Calculated properties

compound & system & functional & remark & result \\
\hline
freestanding (101)-oriented HfO2 thin film 8 cation layers thick, cut from the ferroelectric orthorhombic Pca2_1 phase & polar axis c, with 1 × (Cl⁻ added on the positive face and H⁺ added on the negative face) per 36 Å² cell & r²SCAN+rVV10 & not checked against measurements & distance between cation planes 1 and 2, counting from the positively polarised side 1.626 Å; distance between cation planes 2 and 3, counting from the positively polarised side 1.880 Å; distance between cation planes 3 and 4, counting from the positively polarised side 1.756 Å; distance between cation planes 4 and 5, counting from the positively polarised side 1.855 Å; distance between cation planes 5 and 6, counting from the positively polarised side 1.774 Å; distance between cation planes 6 and 7, counting from the positively polarised side 1.913 Å \\
freestanding (100)-oriented ZrO2 thin film 6 cation layers thick, cut from the ferroelectric orthorhombic Pca2_1 phase & polar axis c, with 1 × (3 O replaced by 2 N) on each face per 26 Å² cell & r²SCAN+rVV10 & not checked against measurements & d_1,2 (cation layers numbered from the higher-E_vac surface) 2.450 Å; d_2,3 (cation layers numbered from the higher-E_vac surface) 2.612 Å; d_3,4 (cation layers numbered from the higher-E_vac surface) 2.634 Å; d_4,5 (cation layers numbered from the higher-E_vac surface) 2.613 Å; d_5,6 (cation layers numbered from the higher-E_vac surface) 2.447 Å \\
t-Hf0.5Zr0.5O2 (101) slab in vacuum (P42/nmc, 5 cation layers) & indexed on a 3.6 × 3.6 × 5.2 Å cell, Hf and Zr in alternate planes, with 4 HF taken up on each face per 45 Å² cell & r²SCAN+rVV10 & not checked against measurements; it may have no barrier to the lower form; sensitive to the arrangement of H; only metastable & d_1,2 (cation layers numbered from the higher-E_vac surface) 2.959 Å; d_2,3 (cation layers numbered from the higher-E_vac surface) 2.957 Å; d_3,4 (cation layers numbered from the higher-E_vac surface) 2.957 Å; d_4,5 (cation layers numbered from the higher-E_vac surface) 2.954 Å \\